Calculated properties

With DFT-r2SCAN, we obtain for Ga1 In1 Mg4 [P4/mmm, tetragonal] a 5s-projected electron count per In site in the occupied bands of 1.7, a DOS-weighted average of E − EF over occupied In 5s states of -5.68 eV, a 5p-projected electron count per In site in the occupied bands of 3.6, a DOS-weighted average of E − EF over occupied In 5p states of -1.78 eV, a 4s-projected electron count per Ga site in the occupied bands of 1.6 and a DOS-weighted average of E − EF over occupied Ga 4s states of -6.30 eV.